Within r²SCAN, an In atom (with a share of the trapped electrons; neighbours O at 2.15, 2.21, 2.22, 2.28 and 2.59 Å; nearest metal In at 2.96 Å; 1.9 Å from the defect) at an O vacancy (charge 0; the missing O was bonded to 2 In and 1 Zn; nearest metals In at 1.8 Å, In at 1.9 Å, Zn at 2.0 Å, Ga at 3.0 Å and Zn at 3.4 Å) in melt-quenched amorphous InGaZnO4 (quench rate 3 K/ps) (remark: such values missed their lab check, which had only other elements; a learned potential made the glass) is found to have a ¹¹⁵In C_Q of 274 MHz and a quadrupolar asymmetry parameter η_Q of 0.02.
Mo(CO)6 adsorbed on TiN(111) surface with a full O monolayer at bulk-continuation N sites, one in three O present as O-H (at a gas pressure of 10 Pa, in a 0.93 nm² simulation cell) was studied in transition-state theory on optB88-vdW//r²SCAN+rVV10 (remark: not checked against measurements), where its lg θ_eq for molecular adsorption at 250 °C, with no reactions considered equals -8.0.
Within transition-state theory on HSE06-D3(BJ)//r²SCAN+rVV10, tricarbonyl(trimethylenemethane)ruthenium adsorbed on a full inhibitor layer of trichloro(propyl)silane (bound by Si(nPr)Cl3 + H* → SiC3H7Cl2* + HCl; 2.6 per nm²) on amorphous Si3N4, surface groups: 4.3 NH2/nm² + 4.3 NH/nm² (1.16 nm² periodic slab model) (remark: not checked against measurements; one patch of a glass that a learned potential made; the slab has a lower form; with estimated vibrations) is found to have an activation energy for molecular desorption from the Arrhenius equation at 250 °C of 0.53 eV, a log10 of the molecular desorption rate constant in s⁻¹ at 150 °C of 11.2 and a log10 of the molecular desorption rate constant in s⁻¹ at 250 °C of 12.5.
Cd segregated at the Σ9 (221)[1-10] symmetric tilt grain boundary in fcc Al (solute coverage of one atom per 0.96 nm²) was studied in PBEsol (remark: the same calculation in r2SCAN missed its lab check), where its solute binding energy at the most stable site relative to a substitutional site in bulk Al, negative if bound equals -0.23 eV.
Within HSE06 on r²SCAN geometries, heavily silicon-doped GaAs (F-43m, 1.4×10²¹ dopant atoms/cm³ on 6.25% of the gallium sites) (neutral dopants in a periodic supercell, undoped r2SCAN lattice parameters, without SOC) (remark: not checked against measurements) is found to have a L-valley offset from the conduction band edge in the undoped material of 0.414 eV and a change from undoped to doped in the band-edge-referenced energy of the L conduction valley of 0.013 eV.
The reaction O-WF5* + H2O2 → O-WF4(OOH)* + HF (co-reactant's ligand exchange; following O-H* + WF6 → O-WF5* + HF; the grafted W is bonded to one O of the surface) on α-cristobalite SiO2(101) with 4.9 single silanols per nm² (1.63 nm² cell) was studied in ωB97M-V//r²SCAN+rVV10 (remark: r2SCAN+rVV10 missed its lab check on barriers; a lower path may exist), where its E_a from the adsorbed state equals 1.01 eV, its transition state energy with respect to the isolated reactants equals 0.33 eV, its barrier for the back reaction of the adsorbed products equals 0.03 eV and its overall activation energy, largest rise from any state to a later one, with desorption included equals 1.09 eV.
Within LAK, cubic ReO3 (at the r2SCAN equilibrium geometry) is found to have a v_F (Fermi-surface average) of 9.00 ×10⁵ m/s.
Within r²SCAN with spin–orbit coupling + Boltzmann transport with a constant mean free path, AuCu3-type ScGa3 (at the r2SCAN equilibrium geometry) (remark: the same calculation in r2SCAN missed its lab check) is found to have an ordinary low-field Hall coefficient R_H at 295 K (negative for electrons) of -1.69 ×10⁻¹⁰ m³/C.
The reaction O-H* + Ru(tmm)(CO)3 → O-Ru(CO)3(tmm·H)* (Ru(tmm)(CO)3 = tricarbonyl(trimethylenemethane)ruthenium) at a full inhibitor layer of (dimethylamino)trimethylsilane (bound by SiMe3(NMe2) + H* → SiC3H9* + C2H7N; 2.5 per nm²), less one molecule per cell, on amorphous Si2N2O with 1.7 NH2, 3.4 OH and 3.4 NH per nm² (1.18 nm² cell) was studied in r²SCAN+rVV10 (remark: one patch of a glass that a learned potential made; the slab has a lower form), where its Bader charge on the reacting O atom in the transition state equals -1.39 e, its Bader charge on the reacting H atom in the transition state equals 0.32 e, its Bader charge on the reacting Ru atom in the transition state equals 0.96 e and its Bader charge on the reacting C atom in the transition state equals -0.23 e.
Within ωB97M-V/C-PCM//B3LYP-D4 with no outer waters and a literature proton hydration energy, [Al(C10H12N2O8)]⁻ + H2O = [Al(C10H12N2O8)(OH)]²⁻ + H⁺ (aqueous) (ligand, in any protonation state: ethylenediaminetetraacetate) (remark: the same calculation in ωB97M-V/SMD missed its lab check) is found to have an ionisation constant pKa at 25 °C of 14.4.
SrCu [P63/mmc] was studied in r²SCAN (remark: without dispersion, so weakly bound layers or chains may lie too far apart), where its unit cell dimension a equals 4.295 Å and its cell length c equals 15.625 Å.
an isolated Al⁰–V⁰ atom pair (ΔE = E_pair − ΣE_atom, lowest electronic state identified) was studied in scalar-relativistic LDA (remark: not checked against measurements), where its interatomic potential at 1 Å equals 64.44 eV, its interatomic potential at 1.1 Å equals 39.91 eV, its interatomic potential at 1.2 Å equals 25.04 eV, its interatomic potential at 1.3 Å equals 15.97 eV, its interatomic potential at 1.4 Å equals 10.09 eV and its interatomic potential at 1.5 Å equals 6.278 eV.